Simulation summary

a free-standing (101) film of 5 cation layers cut from tetragonal (P42/nmc) Hf0.5Zr0.5O2, indexed on a 3.6 × 3.6 × 5.2 Å cell, Hf and Zr in alternate planes, with 4 × (O replaced by NH) on each face per 45 Å² cell | r2SCAN+rVV10 (remark: not checked against measurements; sensitive to the arrangement of H; the k-mesh can miss a band edge) | ionisation energy (face with the lower vacuum level) 5.36 eV | calculated band gap (counting any surface states) 4.12 eV
slab model of the antipolar orthorhombic Pbca HfO₂ (010) surface (free-standing, 6 cation layers), indices w.r.t. 10.0×5.2×5.0 Å cell, O swapped for 2 F on both sides, 2× per side per 50 Å² | r2SCAN+rVV10 (remark: not checked against measurements; the k-mesh can miss a band edge) | ionisation energy (mean of both faces) 8.24 eV | electron affinity (mean of both faces) 3.43 eV | calculated band gap (counting any surface states) 4.81 eV